Simulation summary

When diffusion of the Ni vacancy along the coincidence interface of Pnma NiSi(010) with two sheets of graphene (matched at 4:21 surface cells, rotated by 12.6°, graphene strained by 2.4% and 1%) is calculated with r2SCAN+rVV10 (remark: the same calculation in r2SCAN missed its lab check; an idealized interface; may depend on the cell's width), the segregation energy relative to the same defect in bulk NiSi (negative = favourable) is -1.46 eV.
We ran RPBE on interstitial H diffusion along the (111) twin boundary in MnP-type NiSi (remark: not checked against measurements) and found that its segregation energy relative to the same defect in bulk NiSi (negative = favourable) is -0.71 eV.